Calculated properties

With rev-vdW-DF2, we obtain for W substituting for Ta (next to 4 As and 2 P) in Ta3Nb3AsP5 (P1) (1 in 12) a calculated E$_{LUMO}$ − E$_{HOMO}$ of 0.000 eV.
With HSE06, we obtain for 2H-NbS2 (P63/mmc) an average DOS within approximately ±0.4 eV of the Fermi level of 0.611 states/eV per atom.
Calculations on the NiZr$_2$Ge$_2$ (010) surface (No. 12) (7.9-Å-thick slab) with r2SCAN yield a work function Φ of 4.17 eV.
Calculations on CaPS$_3$ (No. 12) with rev-vdW-DF2 yield an avg. interlayer spacing of 6.540 angstrom.
Calculations on Ga at the N position in PtN$_2$ (No. 205) (1 in every 16 substituted) with rVV10 (remark: doubtful: it includes the strain energy of another functional's geometry) yield an energy of substitution of 3.11 eV.
With r²SCAN+SOC, we obtain for Au3Sn3Bi (R-3) a formation energy from the elements of 0.01 eV per atom.
Calculations on a neutral Al antisite on the Y site (next to 1 Al and 7 Zn) in AlZn$_5$Y$_6$ (No. 65) (36-atom host supercell) with PBEsol yield an average DOS within approximately ±0.4 eV of the Fermi level of 0.769 states/eV per atom.
Calculations on the PdCsBr$_3$ (010) surface (No. 12) (5.4-Å-thick slab) with HSE06 yield a calculated energy gap of 3.05 eV.
With HSEsol, we obtain for the (11-20) surface of MgHf2Ni4Al (P-3m1) (10.3 Å film) a calculated energy gap of 0.00 eV.
Calculations on the BiTi$_4$N$_2$S (11$\bar{2}$0) surface (No. 187) (8.0-Å-thick slab) with r²SCAN+SOC yield an average DOS within approximately ±0.2 eV of the Fermi level of 0.603 states/eV per atom.
Calculations on the Pt$_8$Ge (100) surface (No. 139) (4.1-Å-thick slab) with SCAN+rVV10 yield a work function Φ of 5.27 eV.
Calculations on Os at the Re position (site 2 of 3) in Re$_6$Cs$_4$Se$_{13}$ (No. 15) (1 in every 12 substituted) with PBEsol yield an energy of substitution of 1.24 eV.